First-principles data

HSE06+D3 gives TiS2 [P63/mmc] a calculated Eg of 0.22 eV. As measured, TiS2 (C6, P-3m1) has an optical gap of 0.7 eV (298 K, Ti1+xS2, x near 0).